First-principles data

Hf₅C₂N₃ (I4/mmm), +2.4% strain along [001], no Poisson relaxation by DFT (PBEsol) → average nearest-neighbor distance 2.267 Å, shortest C–neighbor distance in the first coordination shell 2.266 Å, maximum distance from C to its first-shell neighbors 2.350 Å
TiPBr, two-dimensional crystal, uniaxial strain of +3% in the sheet plane, transverse to the shortest primitive vector, no Poisson relaxation by DFT (PBEsol) → average nearest-neighbor distance 2.482 Å, thickness excluding van der Waals radii 5.462 Å, shortest P–neighbor distance in the first coordination shell 2.431 Å, maximum distance from P to its first-shell neighbors 2.479 Å
Sn₂SSe, two-dimensional crystal by DFT (PBEsol) → average nearest-neighbor distance 2.628 Å, thickness excluding van der Waals radii 2.755 Å, lattice constant a 4.134 Å, unit-cell edge length b 4.229 Å, average distance from the Sn site to its 3 nearest neighbors 2.757 Å
WSiC₂ (P3m1), +2.25% shear, axes [112̄0] and [0001] by DFT (PBEsol) → average nearest-neighbor distance 1.940 Å, shortest C–neighbor distance in the first coordination shell 1.887 Å, maximum distance from C to its first-shell neighbors 2.098 Å
Fe₂Pt₃Ni₃ (Pmm2), (001) in-plane biaxial strain of +2.4%, no out-of-plane cell relaxation by DFT (PBEsol) → average nearest-neighbor distance 2.521 Å, shortest Pt–neighbor distance in the first coordination shell 2.482 Å, maximum distance from Pt to its first-shell neighbors 2.758 Å
ScPb₂NbO₆ (Amm2), (001) in-plane biaxial strain of +2%, no out-of-plane cell relaxation by DFT (PBEsol) → average nearest-neighbor distance 2.036 Å, maximum distance from Pb to its first-shell neighbors 2.456 Å
InAlAsSb (R3m), lattice fixed to that of GaAlAsSb by DFT (PBE) → average nearest-neighbor distance 2.549 Å, average distance from the In site to its 4 nearest neighbors 2.668 Å
K₂BiNbO₆ (Pm), lattice fixed to that of K₂TaNbO₆ by DFT (PBEsol) → average nearest-neighbor distance 2.116 Å, average distance from the Bi site to its 6 nearest neighbors 2.020 Å
rhombohedral KAsF₆, +3% strain along [112̄0], no Poisson relaxation by DFT (PBE) → average nearest-neighbor distance 1.922 Å, shortest F–neighbor distance in the first coordination shell 1.776 Å, maximum distance from F to its first-shell neighbors 1.778 Å
HfTi₃O₈ (Cm), +6.75% shear, axes [100] and [010] by DFT (PBEsol) → average nearest-neighbor distance 1.870 Å, shortest Ti–neighbor distance in the first coordination shell 1.737 Å, maximum distance from Ti to its first-shell neighbors 2.133 Å
WReSSe₃, two-dimensional crystal, +3% in-plane biaxial strain by DFT (PBEsol) → average nearest-neighbor distance 2.447 Å, thickness excluding van der Waals radii 3.332 Å, shortest Re–neighbor distance in the first coordination shell 2.361 Å, maximum distance from Re to its first-shell neighbors 2.537 Å
ZrV₂N₃ (I4/mmm), lattice fixed to that of ZrTi₂N₃ by DFT (PBE) → average nearest-neighbor distance 2.043 Å, average distance from the V site to its 6 nearest neighbors 2.192 Å
CsCl-type CaTl (Pm3̄m), +3.38% shear, axes [001] and [110] by DFT (PBE) → average nearest-neighbor distance 3.327 Å, shortest Ca–neighbor distance in the first coordination shell 3.327 Å, maximum distance from Ca to its first-shell neighbors 3.435 Å
Ti₄MoC₅ (R3̄m), +1.5% strain along [0001], no Poisson relaxation by DFT (PBE) → average nearest-neighbor distance 2.174 Å, shortest Mo–neighbor distance in the first coordination shell 2.185 Å, maximum distance from Mo to its first-shell neighbors 2.185 Å
RbAu₅ (P6/mmm), +3.6% shear, axes [11̄00] and [112̄0] by DFT (r2SCAN) → average nearest-neighbor distance 2.879 Å, shortest Au–neighbor distance in the first coordination shell 2.784 Å, maximum distance from Au to its first-shell neighbors 2.968 Å
InGaAlP₃ (P3m1), lattice fixed to that of InGaAlAs₃ by DFT (r2SCAN) → average nearest-neighbor distance 2.475 Å, average distance from the P site to its 4 nearest neighbors 2.521 Å